Simulation summary

| formula | case | functional | remark | result |
|---|---|---|---|---|
| Br in place of one Ru atom 4.4 Å below the Ru(10-11) surface | - | RPBE on rescaled rev-vdW-DF2 geometries | the same calculation in rev-vdW-DF2 missed its lab check on pure metals | energy to replace one ruthenium atom with bromine, referred to gaseous HBr less half a molecule of H$_2$ and to solid ruthenium 4.74 eV |
| bare Mo(110) | C atom (bonded to 2 H and 2 C; 3.4 Å above the adsorbate-free surface's top heavy atom; one of 3 alike) of intact adsorbed HexSH, coverage 0.89 per nm² | PBEsol ΔSCF on r2SCAN+rVV10 geometries | its lab check passed, but had no case like this; at best metastable, as a reacted form is lower | E$_B$(C 1s) (E$_F$ = 0, calibrated to one experimental line) 284.76 eV |
| rutile cell of 16 TiO$_2$ formula units with 1 Ti replaced with La and 1 H inserted interstitially | lowest-energy configuration found, relaxed to zero stress, space group P1, parent rutile axes with a ≤ b | PBEsol on r2SCAN+rVV10 geometries | not checked against measurements; the rutile cell is partly reconstructed; the rutile cell can't hold a distortion that may lower it | average Born effective charge of Ti along the a axis 5.90 e; site-averaged b-axis Born effective charge of titanium 5.93 e; average c-axis Born charge of titanium 7.12 e; average Born effective charge of La along the a axis 4.49 e; site-averaged b-axis Born effective charge of lanthanum 4.47 e; average c-axis Born charge of lanthanum 5.13 e |
| atomic C adsorbed on Co(0001) | - | rev-vdW-DF2 | this method missed its lab check | formation energy relative to CH$_4$(g) and H$_2$(g) 1.84 eV |